Simulation summary

Q: What does r²SCAN molecular dynamics give for the recoil ejection of SiF from the surface of Si(110), with one H on each top Si atom, then modified (H replaced by F: 4.8 per nm²) (kick along the outward normal to the group SiF as a whole, which has 3 Si-Si bonds to the surface and whose Si lies 1.29 Å below the highest atom, 1.25 nm² cell at 0 K, one trajectory after a recoil of 9.502 eV)?
A: The normal kinetic energy of SiF at 101.49 fs is 0.71 eV.